Simulation summary

| Crystal | Space group | System | Method | Remark | Smallest-magnitude principal value of the ²⁵Mg hyperfine tensor [MHz] | Intermediate-magnitude principal value of the ²⁵Mg hyperfine tensor [MHz] | ²⁵Mg principal hyperfine coupling constant of largest magnitude [MHz] |
|---|---|---|---|---|---|---|---|
| MgO | Fm-3m | Mn on Mg's site, charge 0, spin 5/2, about Oh symmetry, nucleus: Mg with 6 O at 2.06 to 2.11 Å, 4.22 Å from the atom with the most spin, mean of 6 alike | HSE06 hybrid DFT | the isotropic part lacks core polarization | -0.32 | -0.32 | -0.58 |
| wurtzite AlN | P63mc | Mg on Al's site next to Zr on Al's site, charge +1, spin 1/2, about Cs symmetry, nucleus: Mg with 4 N at 1.99 to 2.18 Å, part of the defect, 2.18 Å from the atom with the most spin | HSE06 hybrid DFT | the isotropic part lacks core polarization | 3.16 | 9.76 | 9.80 |